Task: estimate the r2SCAN+rVV10//rev-vdW-DF2 result for SiHCl(ads) → SiCl(ads) + H(ads) on C54-TiSi$_2$(131) (Si/Ti termination, a < b < c) (remark: the same calculation in rev-vdW-DF2 missed its lab check; further bonds break past the saddle).
Answer: activation barrier from the adsorbed reactant 0.49 eV

Q: What does RPBE//rev-vdW-DF2 give for the reaction Ru(C2H5)Cp(CO)2* → Ru(C2H5)(CO)2* + (Cp)* on Ru(0001) precovered with 3.1 C2H5 per nm² (1.59 nm² cell) (remark: the barrier may be too high, as the path starts above the reactants' lowest state; the path may rise further; only an estimate, as no saddle converged; the reactant is unbound in this method, so this means little)?
A: The activation barrier from the adsorbed reactant is 0.97 eV.

Q: What does optB88-vdW//rev-vdW-DF2 give for the surface step Rh(CH$_2$CHCH$_2$)(CO)$_2$(ads) → Rh(CO)$_2$(ads) + CH$_2$CHCH$_2$(ads) on Al/Rh-terminated RhAl(110) with a preadsorbed CH$_2$CHCH$_2$ coverage of 2.0 nm⁻² (1.01 nm² cell) (remark: the same calculation in rev-vdW-DF2 missed its lab check on clean surfaces' barriers; the saddle has no imaginary mode on a rigid slab; the saddle is mainly another motion than the bond's breaking)?
A: The activation barrier from the adsorbed reactant is 0.68 eV, the energy of the transition state relative to the gas-phase reactant is -2.11 eV and the energy of the transition state less that on the clean surface, both relative to the gas is 0.27 eV.

Q: What does optB88-vdW//rev-vdW-DF2 give for the reaction Al(CH$_3$)ClF* → AlClF* + CH$_3$* on Al-terminated D0₂₃-ZrAl$_3$(110) (remark: the same calculation in rev-vdW-DF2 missed its lab check; the top lies below the separated reactants or products)?
A: The activation barrier from the adsorbed reactant is 0.38 eV and the energy of the transition state relative to the gas-phase reactant is -1.61 eV.

Task: estimate the rev-vdW-DF2 result for the loss of one N atom from adsorbed N$_2$O to the Ir(111) surface, leaving NO* and N*, at a CH$_2$CHCH$_2$ precoverage of 2.9 per nm² (1.03 nm² cell) (remark: this method missed its lab check on clean surfaces' barriers; the barrier may be far too high, as the path may not begin at the reactant's lowest pose).
Answer: activation barrier from the adsorbed reactant 0.76 eV, reverse activation barrier from the separately adsorbed products 1.91 eV, energy of the transition state relative to the gas-phase reactant -0.22 eV and energy of the transition state less that on the clean surface, both relative to the gas 0.03 eV

Task: estimate the r2SCAN+rVV10//rev-vdW-DF2 result for NH$_3$* decomposition to NH$_2$* and H* on the (110) face of molybdenum carrying 2.3 acetylacetonate groups per square nanometer (1.75 nm² cell, acac: acetylacetonate) (remark: the same calculation in rev-vdW-DF2 missed its lab check on clean surfaces' barriers; the layer has a lower arrangement that the search missed).
Answer: activation barrier from the adsorbed reactant 0.60 eV

Task: estimate the RPBE//rev-vdW-DF2 result for the reaction SiH3N(CH3)2* → SiH2N(CH3)2* + H* on Si-terminated TaSi2(10-12) precovered with 7.9 CH3O per nm² (1.53 nm² cell) (remark: the surface itself rearranges; the layer rearranges into a lower form than its reference; an adsorbed state may be short-lived; it may split as it lands; the layer has a lower arrangement that the search missed; counts from the reactant's rearranged layer; the top may be too high, as its layer is in a higher form than the reactant's; the search may have missed a lower arrangement of the layer; may include a further rebuilding of the surface; the reactant is unbound in this method, so this means little).
Answer: activation barrier from the adsorbed reactant 2.78 eV

Q: What does r2SCAN+rVV10//rev-vdW-DF2 give for the reaction SiCl* → Cl* + Si* on Si-terminated tetragonal WSi2(112) precovered with 14.5 Si per nm² (1.24 nm² cell) (remark: the same calculation in rev-vdW-DF2 missed its lab check on clean surfaces' barriers; the surface itself rearranges; the layer rearranges into a lower form than its reference; the search may have missed a lower arrangement of the layer)?
A: The activation barrier from the adsorbed reactant is 1.05 eV.

Q: What does optB88-vdW//rev-vdW-DF2 give for the reaction HCOOH* → CHOH* + O* on Rh(111) precovered with 1.9 acac per nm² (1.57 nm² cell, acac: acetylacetonate) (remark: the same calculation in rev-vdW-DF2 missed its lab check on clean surfaces' barriers; the barrier may be too high, as the path starts above the reactants' lowest state)?
A: The activation barrier from the adsorbed reactant is 1.14 eV, the reverse activation barrier from the separately adsorbed products is 0.88 eV and the energy of the transition state relative to the gas-phase reactant is 0.26 eV.

Q: What does rev-vdW-DF2 give for the reaction Co(acac)3* → Co(CH3C(O)CHC(CH2)O)(acac)2* + H* on Si-terminated CoSi2(111) precovered with 2.0 acac per nm² (1.49 nm² cell, acac: acetylacetonate) (remark: this method missed its lab check on clean surfaces' barriers)?
A: The activation barrier from the adsorbed reactant is 1.30 eV and the energy of the transition state relative to the gas-phase reactant is 0.38 eV.

Q: What does RPBE//rev-vdW-DF2 give for RuCl₄* dissociating into RuCl₃* and Cl* on Ru/Si-terminated RuSi (CsCl type) (110) precovered with 7.2 CH₃ per square nanometre (A = 0.97 nm²) (remark: the surface itself rearranges; the layer rearranges into a higher form than its reference, and a lower one may exist; the saddle has no imaginary mode on a rigid slab; the reactant is unbound in this method, so this means little)?
A: The activation barrier from the adsorbed reactant is 0.86 eV.

Task: estimate the rev-vdW-DF2 result for AlH(CH$_3$)$_2$* → AlH(CH$_3$)* + CH$_3$* on Ta-precovered, Al-terminated Al$_3$Ta(110) (17.9 Ta/nm²) (1.4 nm² cell) (remark: this method missed its lab check on clean surfaces' barriers; it may split as it lands; the barrier may be too high, as the path starts above the reactants' lowest state; further bonds break past the saddle).
Answer: activation barrier from the adsorbed reactant 0.32 eV

Q: What does rev-vdW-DF2 give for SiCl$_3$CH$_2$CHCH$_2$* dissociation to CH$_2$CHCH$_2$* and SiCl$_3$* on the mixed Ni/Si termination of NiSi(010) (b < a < c setting) (remark: this method missed its lab check; DFT didn't follow the whole path)?
A: The activation barrier from the adsorbed reactant is 0.90 eV and the energy of the transition state relative to the gas-phase reactant is -1.19 eV.

Q: What does r2SCAN+rVV10//rev-vdW-DF2 give for the reaction CH3N* → CH2N* + H* on Al-terminated NiAl(100) (remark: the same calculation in rev-vdW-DF2 missed its lab check)?
A: The activation barrier from the adsorbed reactant is 0.28 eV.

Task: estimate the RPBE//rev-vdW-DF2 result for the reaction Hf(N(CH3)2)3(NH2)* → Hf(HN(CH3)2)(N(CH3)2)2(NH)* on Hf/N-terminated HfN(100).
Answer: activation barrier from the adsorbed reactant 1.46 eV

Task: estimate the r2SCAN+rVV10//rev-vdW-DF2 result for the reaction Hf(N(CH3)2)2(Cp)* → Hf(N(CH3)2)2* + (Cp)* on Si-terminated HfSi(210) (axes b < c < a) (remark: the same calculation in rev-vdW-DF2 missed its lab check; DFT didn't follow the whole path).
Answer: activation barrier from the adsorbed reactant 1.60 eV